Simulation summary

Q: What does transition-state theory on ωB97M-V//r²SCAN+rVV10 give for the reaction O-H* + SiHCl3 → O-SiCl3* + H2 on methylated amorphous SiO₂ as a model for SiOCH, with 2.8 Si–CH₃ nm⁻² and 1.4 OH nm⁻² (1.45 nm² cell, gas at 10 Pa) (remark: r2SCAN+rVV10 missed its lab check on sticking probabilities; one patch of a glass that a learned potential made; the slab may have a lower form; with estimated vibrations)?
A: The log₁₀ of the net reaction rate per surface site (s⁻¹) at 150 °C, side reactions ignored is -14.5, the log₁₀ of the net reaction rate per surface site (s⁻¹) at 250 °C, side reactions ignored is -11.9, the log₁₀ of the net reaction rate per surface site (s⁻¹) at 350 °C, side reactions ignored is -10.0 and the log₁₀ of the net reaction rate per surface site (s⁻¹) at 450 °C, side reactions ignored is -8.7.

Q: What does transition-state theory on r²SCAN+rVV10 give for the reaction CF3COOH → O2CCF3* + H* on bare Ru(0001) (1.01 nm² cell, gas at 10 Pa) (remark: this method missed its lab check on sticking probabilities; assumes that the H is carried off)?
A: The log₁₀ of the net reaction rate per surface site (s⁻¹) at 150 °C, side reactions ignored is 4.4, the log₁₀ of the net reaction rate per surface site (s⁻¹) at 250 °C, side reactions ignored is 4.3, the log₁₀ of the net reaction rate per surface site (s⁻¹) at 350 °C, side reactions ignored is 4.3 and the log₁₀ of the net reaction rate per surface site (s⁻¹) at 450 °C, side reactions ignored is 4.3.

Q: What does transition-state theory on optB88-vdW//r²SCAN+rVV10 give for the reaction N-H* + Ru(EtCp)(dmpd) → N-Ru(dmpd)* + EtCpH (Ru(EtCp)(dmpd) = (2,4-dimethylpentadienyl)(ethylcyclopentadienyl)ruthenium) on amorphous Si₃N₄ surface with 4.3 NH₂ nm⁻² and 4.3 NH nm⁻² (1.16 nm² cell, gas at 10 Pa) (remark: r2SCAN+rVV10 missed its lab check on sticking probabilities; crowded by its periodic images; its edge-sharing tetrahedra may be unusually reactive; one patch of a glass that a learned potential made; the slab has a lower form; with estimated vibrations)?
A: The log₁₀ of the net reaction rate per surface site (s⁻¹) at 150 °C, side reactions ignored is -14.2, the log₁₀ of the net reaction rate per surface site (s⁻¹) at 250 °C, side reactions ignored is -11.4, the log₁₀ of the net reaction rate per surface site (s⁻¹) at 350 °C, side reactions ignored is -9.7 and the log₁₀ of the net reaction rate per surface site (s⁻¹) at 450 °C, side reactions ignored is -8.4.

Task: estimate the transition-state theory on HSE06-D3(BJ)//r²SCAN+rVV10 result for the reaction Hf(NMe2)4 → HfC8H24N4(H)* (in which the surface's O-H bond parts, with what it took from the surface in brackets; Hf(NMe2)4 = tetrakis(dimethylamido)hafnium) at a full inhibitor layer of CF3COOH (bound by CF3COOH + OH* → C2O2F3* + H2O; 4.2 per nm²), less one molecule per cell, on amorphous HfO₂ surface bearing 6.7 OH groups per nm² (1.19 nm² cell, gas at 10 Pa) (remark: not checked against measurements; from a constrained structure, not a true saddle; one patch of a glass that a learned potential made; the product can fall back, so it assumes a further step that takes 1 s; with estimated vibrations).
Answer: log₁₀ of the net reaction rate per surface site (s⁻¹) at 150 °C, side reactions ignored -10.9, log₁₀ of the net reaction rate per surface site (s⁻¹) at 250 °C, side reactions ignored -12.8 and log₁₀ of the net reaction rate per surface site (s⁻¹) at 350 °C, side reactions ignored -14.1